Computed values

## Ti2W2Ru6CoNi5 (I-42m, tetragonal)
r²SCAN results
calculated energy gap: 0.00 eV

## ScInTe3 (Cc, monoclinic), As on the Te site (next to 1 In and 2 Sc), 1 of 18 replaced
HSE06 results
calculated largest energy gap near the Fermi level: 0.839 eV
calculated occupied-unoccupied gap: 0.000 eV

## CaY2Au2CuIn3 (Cm, monoclinic), Pt on the Au site, 1 of 6 replaced
PBEsol results
near-Fermi-level density of states (DOS, window half-width ≈ 0.4 eV): 0.485 states/eV per atom

## K2Rh2Se3S (Cm, monoclinic)
r²SCAN results
Voigt–Reuss–Hill shear modulus: 34.09 GPa
Young's modulus (Voigt–Reuss–Hill average): 86.40 GPa
mixing enthalpy with respect to P-3m1 KRhSe2 and P-3m1 KRhS2: 7.721 meV/atom
ν_VRH: 0.267
longitudinal sound velocity vl (polycrystalline): 4.572 km/s
speed of sound (shear waves, polycrystal): 2.577 km/s

## TiCo6Si6 (P6/mmm), (10-11) surface, 3.6 Å film
PBEsol results
near-Fermi-level density of states (DOS, window half-width ≈ 0.2 eV): 1.071 states/eV per atom
degree of spin polarisation around EF: -24.45 %
maximum site-projected spin moment: 0.487 Bohr magnetons

## InGaSe3 (C2/m, monoclinic)
PBEsol+D3(BJ) results
hole effective mass mh* harmonically averaged over directions: 0.814 mₑ

## Rb2CdNiF6 (Fm-3m, cubic), neutral Ni vacancy defect, 40-atom supercell
r²SCAN results
remark: not the ground state
net spin magnetic moment per cell: 4.001 Bohr magnetons
maximum site-projected spin moment: 1.284 Bohr magnetons

## Mg2CdZn2Se5 (I-4m2), (100) surface, 6.2 Å film
r2SCAN+D4 results
electron affinity χ: 3.55 eV

## La2FeCoCGe2(010) surface (Cm, monoclinic), t_film = 10.1 Å
HSE06 results
vacuum work function: 3.66 eV

## MgPt5P (P4/mmm), C substituting for P, 1 in 4
r²SCAN results
near-Fermi-level density of states (DOS, window half-width ≈ 0.4 eV): 0.449 states/eV per atom

## ScRu6P4 (P-6m2, hexagonal), neutral Ru vacancy defect (11-fold site), 33-atom cell, μi = μi(pure element)
rMS-RPBEl results
remark: doubtful: it includes the strain energy of another functional's geometry
formation energy: 1.73 eV

## RbKFe2Se4 (C2), Pb substituting for Fe (site 2 of 2), 1 in 8
r²SCAN results
ΔE_sub: 1.42 eV

## Lu2GeSiO7 (Cm, monoclinic), neutral O vacancy defect (site 1 of 5), 33-atom supercell
DD-RSH-CAM results
calculated largest energy gap near the Fermi level: 6.516 eV
calculated occupied-unoccupied gap: 6.516 eV

## CaMgS2O8 (P-3m1, trigonal), Au on the Mg site, 1 of 6 replaced
r²SCAN results
ΔE_sub: 9.06 eV

## HfMnO4(010) surface (P2/c, monoclinic), t_film = 15.4 Å
r2SCAN+rVV10 results
remark: not the ground state
maximum site-projected spin moment: 2.562 Bohr magnetons

## La3Zn2Al(110) surface (P4/mmm, tetragonal), t_film = 10.4 Å
r2SCAN+SOC results
calculated energy gap: 0.00 eV

## Ca4Sb2N (I4/mmm)
PET-OMAD-S (machine-learned potential) results
V/N: 25.4 Å3/atom

## Ru3Pt (P63/mmc, hexagonal), Pd on the Ru site, 1 of 18 replaced
HSE06 results
near-Fermi-level density of states (DOS, window half-width ≈ 0.4 eV): 0.821 states/eV per atom

## AgGaTe2 (I-42d), Mo substituting for Ag, 1 in 8
r²SCAN results
lattice constant a: 6.334 Å
c: 12.28 Å
average distance from the dopant site to its 4 nearest neighbors: 2.622 Å
volumetric strain based on volume per atom: 0.253 %

## TaPd3 (P63/mmc, hexagonal)
r²SCAN results
mass density: 13.64 g/cm^3
mean nearest-neighbor separation: 2.732 Å
lattice constant a: 5.503 Å
c: 4.643 Å
mean Ta–neighbor distance (12 nearest neighbors): 2.778 Å

## Sc4ZrN4(100) surface (I4/m, tetragonal), t_film = 10.7 Å
PET-MAD-S 1.6 (machine-learned potential) results
E_surf: 2.03 J/m²

## MnCoO4(110) surface (Imma, orthorhombic), t_film = 4.0 Å
r²SCAN results
remark: doubtful
magnetic moment: 0.33 μB/atom

## Mn2B (Fddd), (010) surface, 3.5 Å film
PBEsol results
remark: doubtful
E_surf: 3.70 J/m²

## CaHgBr2(11-20) surface (R-3m, rhombohedral), t_film = 14.5 Å
HSE12s+SOC results
remark: doubtful: it includes the strain energy of another functional's geometry
E_surf: 0.24 J/m²